Simulation summary

ordered SrTe0.5S0.5 (space group P4/mmm) by RPA@r2SCAN → formation energy referenced to the Fm-3m phases of SrS and SrTe 109.6 meV per atom